At the DFT-r2SCAN level, In_Cu at the unstable stacking fault along the 1/2[1-10] slip path on (110) in Cu (Fm-3m, No. 225) (remark: not checked against measurements) shows a segregation energy (on the site nearest the fault plane, negative if bound) of -0.148 eV and a segregation energy (on the lowest site near the fault, negative if bound) of -0.156 eV.
At the HSE06 on r²SCAN geometries level, substitutional As solute on the C site at a coherent (111) twin boundary in SiC (F-43m, No. 216) (a rotation twin, charge +1) (remark: not checked against measurements) shows a segregation energy (on the site nearest the fault plane, negative if bound, from the side of the polar fault on which the guest's energy is lower) of 0.028 eV and a segregation energy (on the lowest site near the fault, negative if bound, from the side of the polar fault on which the guest's energy is lower) of -0.045 eV.
At the DFT-r2SCAN level, substitutional Zn solute on the Al site at the (0001) deformation fault (I2) in AlN (P63mc, No. 186) (charge -1) (remark: not checked against measurements) shows a segregation energy (on the site nearest the fault plane, negative if bound, from the side of the polar fault on which the guest's energy is lower) of 0.146 eV and a segregation energy (on the lowest site near the fault, negative if bound, from the side of the polar fault on which the guest's energy is lower) of -0.022 eV.
At the DFT-r2SCAN level, substitutional Ag solute on the Ru site at a coherent (111) twin boundary in Ru (Fm-3m, No. 225) (remark: not checked against measurements; the reference site may not be converged) shows a segregation energy (on the site nearest the fault plane, negative if bound) of 0.343 eV and a segregation energy (on the lowest site near the fault, negative if bound) of -0.092 eV.
At the DFT-r2SCAN level, silicon on a nickel site at an antiphase domain boundary lying on (112) in NiAl (Pm-3m, No. 221) (with a shift of 1/2[11-1]) (remark: not checked against measurements; may be too low, as whole planes slid) shows a segregation energy (on the site nearest the fault plane, negative if bound) of -1.208 eV.
At the r²SCAN (VASP) level, silicon replacing gallium at the intrinsic stacking fault on the (111) plane in GaP (F-43m, No. 216) (charge +1) (remark: not checked against measurements; uncertain by about 0.005 eV from the potential step across the fault) shows a segregation energy (on the site nearest the fault plane, negative if bound, from the side of the polar fault on which the guest's energy is lower) of 0.005 eV and a segregation energy (on the lowest site near the fault, negative if bound, from the side of the polar fault on which the guest's energy is lower) of -0.010 eV.
According to PBEsol on rescaled r²SCAN geometries (VASP), arsenic replacing germanium at the intrinsic stacking fault on the (111) plane in Ge (Fd-3m, No. 227) (charge +1) (remark: not checked against measurements) has a segregation energy (on the site nearest the fault plane, negative if bound) of -0.032 eV.
According to r²SCAN (VASP), Ge on As's site at the coherent twin boundary on (111) in GaAs (F-43m) (a rotation twin, charge -1) (remark: not checked against measurements; uncertain by about 0.005 eV from the potential step across the fault) has a segregation energy (on the site nearest the fault plane, negative if bound, from the side of the polar fault on which the guest's energy is lower) of 0.015 eV and a segregation energy (on the lowest site near the fault, negative if bound, from the side of the polar fault on which the guest's energy is lower) of 0.000 eV.
According to PBEsol on r²SCAN geometries, Au_W at the unstable stacking fault along the 1/2[11-1] slip path on (112) in W (Im-3m, No. 229) (remark: not checked against measurements; the reference site may not be converged) has a segregation energy (on the site nearest the fault plane, negative if bound) of -1.412 eV.
According to PBEsol on r²SCAN geometries, Sb on N's site at the I1 stacking fault on (0001) in GaN (P63mc) (charge 0) (remark: not checked against measurements) has a segregation energy (on the site nearest the fault plane, negative if bound) of -0.051 eV and a segregation energy (on the lowest site near the fault, negative if bound) of -0.067 eV.
At the DFT-r2SCAN level, substitutional Ga solute on the Mo site at a coherent (112) twin boundary in Mo (Im-3m, No. 229) (remark: not checked against measurements) shows a segregation energy (on the site nearest the fault plane, negative if bound) of -0.013 eV and a segregation energy (on the lowest site near the fault, negative if bound) of -0.173 eV.
At the rev-vdW-DF2 level, one phosphorus atom incorporated substitutionally on the titanium sublattice 1.0 Å beneath the C49-TiSi2(021) surface terminated by silicon (axes a < c < b, P relaxes off the site) (remark: this method missed its lab check on pure metals; the real surface would probably be partly covered by its own adatoms; metastable, as the impurity lies lower away from the site; reference state: metastable, as a structure with a displaced host atom lies over 1 eV lower) shows a segregation energy (from the like site 4.5 Å deep, negative if this site is favored) of -1.75 eV.